Computed values

LAK on r²SCAN geometries gives an O atom (bonded to 4 Zn; 3.28 Å from the defect) at an O vacancy holding one H (charge -1; as H on metal; the missing O was bonded to 5 Zn; nearest metals Zn at 1.8 Å, Zn at 1.9 Å, Zn at 2.1 Å, Zn at 2.2 Å and Zn at 2.3 Å) in amorphous InZnO_x (In/Zn = 1/2) (remark: such values missed their lab check; a learned potential made the glass; it may ionize in a larger cell; metals trap two of the electrons, and in HSE06 such forms are almost never as stable as charge +1) a quadrupole coupling C_Q of ¹⁷O of 2.65 MHz.
HSE06 on r²SCAN geometries predicts that an O atom (bonded to 2 Ga and 1 Zn; to 2 Ga and 2 Zn without the defect; 2.99 Å from the defect) at an O vacancy (charge 0; the missing O was bonded to 2 Ga and 1 Zn; nearest metals Ga at 1.4 Å, Ga at 1.6 Å, Zn at 2.4 Å, Ga at 3.1 Å and Ga at 3.3 Å) in amorphous Ga-Zn oxide (Ga:Zn = 2:1) (remark: such values missed their lab check; a learned potential made the glass) has a quadrupole coupling C_Q of ¹⁷O of 5.20 MHz.
HSE06 on r²SCAN geometries gives an O atom (bonded to 4 In at 2.10 to 2.45 Å) in amorphous In-Ga-Zn-O (In:Ga:Zn = 10:1:1) (quenched, defect-free, sample ID 6) (remark: such values missed their lab check; a learned potential made the glass) a quadrupole coupling C_Q of ¹⁷O of 2.58 MHz.
LAK on r²SCAN geometries predicts that an O atom (bonded to 3 In and 1 Ga; 2.41 Å from the defect) at an O vacancy (charge +2; the missing O was bonded to 3 In and 1 Ga; nearest metals Ga at 2.0 Å, In at 2.3 Å, In at 2.7 Å, In at 2.8 Å and In at 3.1 Å) in amorphous InGaO_x (In/Ga = 3/1) (remark: such values missed their lab check; a learned potential made the glass) has a quadrupole coupling C_Q of ¹⁷O of 2.85 MHz.
HSE06 on r²SCAN geometries predicts that an O atom (bonded to 2 Ga and 1 Zn at 1.80 to 2.05 Å) in amorphous GaZnO_x (Ga/Zn = 1/1) (quenched, defect-free, sample ID 6) (remark: such values missed their lab check; a learned potential made the glass) has a quadrupole coupling C_Q of ¹⁷O of 5.13 MHz.
r2SCAN gives an O atom (bonded to 3 In; to 3 In and 1 Ga without the defect; 1.87 Å from the defect) at an O vacancy (charge +2; the missing O was bonded to 2 In and 2 Ga; nearest metals In at 1.8 Å, Ga at 2.1 Å, In at 2.2 Å, Ga at 2.6 Å and Ga at 3.4 Å) in amorphous InGaO_x (In/Ga = 2/1) (remark: such values missed their lab check; a learned potential made the glass; includes a lasting rearrangement of the glass) a quadrupole coupling C_Q of ¹⁷O of 4.51 MHz and a field-gradient asymmetry η of 0.53.
HSE06 on r²SCAN geometries gives an O atom (bonded to 2 In and 1 Zn; to 3 In and 1 Zn without the defect; 1.91 Å from the defect) at interstitial H (charge -1; as a hydroxyl; nearest metals Zn at 2.4 Å, In at 2.5 Å, Zn at 2.6 Å, In at 2.8 Å and In at 3.1 Å) in amorphous InZnO_x (In/Zn = 2/1) (remark: such values missed their lab check; a learned potential made the glass; metals trap two of the electrons, and in HSE06 such forms are almost never as stable as charge +1; includes a lasting rearrangement of the glass) a quadrupole coupling C_Q of ¹⁷O of 2.58 MHz.
HSE06 on r²SCAN geometries predicts that an O atom (bonded to 3 Ga; 3.08 Å from the defect) at interstitial H (charge -1; as a hydroxyl; nearest metals Ga at 2.2 Å, Ga at 2.3 Å, Ga at 2.3 Å, Ga at 2.6 Å and Ga at 2.7 Å) in amorphous InGaO_x (In/Ga = 1/5) (remark: such values missed their lab check; a learned potential made the glass; metals trap two of the electrons, and in HSE06 such forms are almost never as stable as charge +1; includes a lasting rearrangement of the glass) has a quadrupole coupling C_Q of ¹⁷O of 4.31 MHz.
LAK on r²SCAN geometries predicts that an O atom (bonded to 2 Ga and 1 Zn; 2.51 Å from the defect) at interstitial H (charge -1; as H on metal; nearest metals Zn at 1.7 Å, Ga at 1.7 Å, Zn at 2.5 Å, Ga at 2.9 Å and Ga at 3.1 Å) in amorphous GaZnO_x (Ga/Zn = 5/1) (remark: such values missed their lab check; a learned potential made the glass; usually not the lowest form at this charge) has a quadrupole coupling C_Q of ¹⁷O of 4.51 MHz.
LAK on r²SCAN geometries predicts that an O atom (bonded to 1 In and 2 Ga; to 3 Ga without the defect; 1.67 Å from the defect) at an O vacancy with two H 3.5 and 4.1 Å away (charge 0; as two H on metals; the missing O was bonded to 1 In and 2 Ga; the metals nearest to the vacant site are Ga at 2.0 Å, In at 2.0 Å, Ga at 2.3 Å, In at 3.0 Å and In at 3.5 Å) in amorphous InGaO_x (In/Ga = 1/2) (remark: such values missed their lab check; a learned potential made the glass) has a quadrupole coupling C_Q of ¹⁷O of 6.42 MHz.
r2SCAN gives an O atom (bonded to 2 Ga and 1 Zn at 1.86 to 2.03 Å) in amorphous In-Ga-Zn-O (In:Ga:Zn = 1:4:1) (quenched, defect-free, sample ID 6) (remark: such values missed their lab check; a learned potential made the glass; the sign means little, as η is near 1) a quadrupole coupling C_Q of ¹⁷O of -5.34 MHz and a field-gradient asymmetry η of 0.93.
r2SCAN predicts that an O atom (bonded to 2 In and 2 Zn at 1.90 to 2.23 Å) in amorphous In-Ga-Zn-O (In:Ga:Zn = 2:3:1) (quenched, defect-free, sample ID 3) (remark: such values missed their lab check; a learned potential made the glass) has a quadrupole coupling C_Q of ¹⁷O of 1.37 MHz and a field-gradient asymmetry η of 0.36.
HSE06 on r²SCAN geometries gives an O atom (bonded to 2 Ga and 1 Zn; 3.54 Å from the defect) at interstitial H (charge -1; as a hydroxyl; nearest metals Zn at 2.4 Å, Zn at 2.6 Å, Zn at 2.6 Å, Zn at 2.6 Å and Zn at 2.7 Å) in amorphous GaZnO_x (Ga/Zn = 1/2) (remark: such values missed their lab check; a learned potential made the glass; metals trap two of the electrons, and in HSE06 such forms are almost never as stable as charge +1; includes a lasting rearrangement of the glass) a quadrupole coupling C_Q of ¹⁷O of 5.12 MHz.
r2SCAN predicts that an O atom (bonded to 1 In and 2 Ga; 2.49 Å from the defect) at an O vacancy holding two H (charge 0; as two H on metals; the missing O was bonded to 3 Ga; nearest metals Ga at 1.6 Å, Ga at 2.1 Å, Ga at 2.4 Å, In at 3.3 Å and Ga at 3.4 Å) in amorphous InGaO_x (In/Ga = 1/1) (remark: such values missed their lab check; a learned potential made the glass; includes a lasting rearrangement of the glass) has a quadrupole coupling C_Q of ¹⁷O of 5.87 MHz and a field-gradient asymmetry η of 0.29.
LAK on r²SCAN geometries predicts that an O atom (bonded to 2 In and 2 Zn; 2.70 Å from the defect) at interstitial H (charge -1; as H on metal; nearest metals Zn at 1.6 Å, Zn at 1.8 Å, Ga at 2.5 Å, Zn at 3.1 Å and In at 3.2 Å) in amorphous In-Ga-Zn-O (In:Ga:Zn = 1:3:6) (remark: such values missed their lab check; a learned potential made the glass; usually not the lowest form at this charge) has a quadrupole coupling C_Q of ¹⁷O of 3.49 MHz.
r2SCAN predicts that an O atom (bonded to 2 In and 1 Zn at 2.00 to 2.11 Å) in amorphous In-Ga-Zn-O (In:Ga:Zn = 4:1:1) (quenched, defect-free, sample ID 6) (remark: such values missed their lab check; a learned potential made the glass) has a quadrupole coupling C_Q of ¹⁷O of 3.55 MHz and a field-gradient asymmetry η of 0.73.
r2SCAN predicts that an O atom (neighbours Zn at 1.88 Å (which has 4 O), Ga at 1.89 Å (5 O), Ga at 1.96 Å (5 O); 2.8 Å from the defect) at interstitial H (charge -1; as H on metal; nearest metals Zn at 1.6 Å, In at 1.9 Å, Zn at 2.5 Å, Ga at 3.5 Å and Ga at 3.5 Å) in amorphous-phase InGaZnO4 (remark: such values missed their lab check; a learned potential made the glass; usually not the lowest form at this charge) has a quadrupole coupling C_Q of ¹⁷O of 4.74 MHz and a field-gradient asymmetry η of 0.25.
HSE06 on r²SCAN geometries gives an O atom (bonded to 4 In at 2.14 to 2.27 Å) in amorphous In-Ga-Zn oxide (In:Ga:Zn = 3:2:1) (defect-free, quenched sample 5) (remark: such values missed their lab check; a learned potential made the glass) a quadrupole coupling C_Q of ¹⁷O of -1.48 MHz.
LAK on r²SCAN geometries gives an O atom (bonded to 2 In and 2 Zn; 3.37 Å from the defect) at an O vacancy holding two H (charge 0; as one H on metal and a hydroxyl; the missing O was bonded to 2 In and 1 Ga; nearest metals Ga at 1.9 Å, In at 2.3 Å, In at 2.5 Å, Zn at 3.2 Å and Zn at 3.8 Å) in amorphous In-Ga-Zn-O (In:Ga:Zn = 5:1:6) (remark: such values missed their lab check; a learned potential made the glass; it may ionize in a larger cell) a quadrupole coupling C_Q of ¹⁷O of 4.38 MHz.